First-principles data

Mn7F16 (C2/m), temperature: 300 | r2SCAN meta-GGA (remark: without scattering by electrons or spins) | lattice thermal conductivity in its best direction at 300 K by the Boltzmann equation in r2SCAN: 2.88 W/(m K) | mean lattice thermal conductivity with one isotope of each element at 300 K by the Boltzmann equation in r2SCAN: 2.43 W/(m K) | lattice thermal conductivity along a at 300 K by the Boltzmann equation in r2SCAN: 2.76 W/(m K) | lattice thermal conductivity along b at 300 K by the Boltzmann equation in r2SCAN: 2.62 W/(m K) | lattice thermal conductivity along c at 300 K by the Boltzmann equation in r2SCAN: 1.86 W/(m K)
MgZn4O5 (P3m1) | r2SCAN meta-GGA | lattice thermal conductivity in its best direction at 300 K by the Boltzmann equation in r2SCAN: 35.90 W/(m K)
Na2Ca2TeO6 (C2/m) | r2SCAN meta-GGA | lattice thermal conductivity in its best direction at 300 K by the Boltzmann equation in r2SCAN: 6.95 W/(m K)
MgS (F-43m) | r2SCAN meta-GGA | lattice thermal conductivity in its best direction at 300 K by the Boltzmann equation in r2SCAN: 43.27 W/(m K)
CdInSbTe (R3m) | r2SCAN+rVV10 | lattice thermal conductivity in its best direction at 300 K by the Boltzmann equation in r2SCAN: 5.54 W/(m K)
HgZn2Te3 (Cc) | r2SCAN+rVV10 | lattice thermal conductivity in its best direction at 300 K by the Boltzmann equation in r2SCAN: 1.86 W/(m K)
RaZn2O3 (Immm) | r2SCAN meta-GGA | lattice thermal conductivity in its best direction at 300 K by the Boltzmann equation in r2SCAN: 3.52 W/(m K)
CaMg2Bi2 (P-3m1) | r2SCAN meta-GGA | lattice thermal conductivity in its best direction at 300 K by the Boltzmann equation in r2SCAN: 4.87 W/(m K)
InAlN2 (Pna21) | r2SCAN meta-GGA | lattice thermal conductivity in its best direction at 300 K by the Boltzmann equation in r2SCAN: 53.87 W/(m K)
Sc2O2S (P63/mmc) | r2SCAN+rVV10 | lattice thermal conductivity in its best direction at 300 K by the Boltzmann equation in r2SCAN: 18.59 W/(m K)
LuAuO2 (R-3m) | r2SCAN meta-GGA | lattice thermal conductivity in its best direction at 300 K by the Boltzmann equation in r2SCAN: 8.86 W/(m K) | rise in the lattice thermal conductivity in r2SCAN at 300 K with one isotope of each element: 0.04 %
Na2ZnSiO4 (Pc) | r2SCAN meta-GGA | lattice thermal conductivity in its best direction at 300 K by the Boltzmann equation in r2SCAN: 6.57 W/(m K)